According to vdW-DF3-opt1, triclinic Hg4Zn4Se5S3 (space group P1, no. 1) has an excess enthalpy over a mechanical mixture of Pna21 HgZnS2 and Pna21 HgZnSe2 of 1.656 meV atom⁻¹.